LuO7Si2Ti (space group C2/c) | DFT-r2SCAN | mass density: 4.986 g cm⁻³ | average nearest-neighbor distance: 1.717 Å | a-axis lattice constant: 10.23 Å | unit-cell edge length b: 8.641 Å | c: 6.605 Å | conventional unit-cell parameter β: 116.8 degrees
Al3Ga2In2Sb7 (space group I-4m2) | DFT-PBEsol | mass density: 5.059 g cm⁻³ | average nearest-neighbor distance: 2.689 Å | a-axis lattice constant: 4.424 Å | c: 43.68 Å | avg. NN distance at the Sb site (4 neighbors): 2.708 Å
SSeZr (space group P3m1) | r2SCAN+D3(BJ) | mass density: 4.646 g cm⁻³ | average nearest-neighbor distance: 2.604 Å | a-axis lattice constant: 3.727 Å | c: 6.010 Å | avg. NN distance at the Zr site (6 neighbors): 2.626 Å
Rb4S4W (space group P-43m) | DFT-PBEsol | mass density: 3.780 g cm⁻³ | average nearest-neighbor distance: 2.746 Å | a-axis lattice constant: 6.598 Å | avg. NN distance at the W site (4 neighbors): 2.283 Å